Task: estimate the transition-state theory on rev-vdW-DF2//r2SCAN+rVV10 (no better than guessing on published processes) result for the initial uptake of tetrakis(tert-butoxo)hafnium after the inhibitor 3-hexyne (100 Pa; a full layer wherever it stays) on bare copper(111) versus amorphous HfO2, OH coverage 6.7 nm⁻² (partial pressure of the precursor: 10 Pa) (remark: this method missed its lab check on sticking probabilities; first steps on ideal surfaces, not a film's selectivity; one patch of a glass that a learned potential made; the limits are for a further step that takes 1 s or no time; this approach missed its lab check on selectivity; uptake on Cu(111) is rough).
Answer: lower limit of log10 of the uptake rate on Cu(111) over that on HfO2 (350 °C) -9.4 and upper limit of log10 of the uptake rate on Cu(111) over that on HfO2 (350 °C) -5.1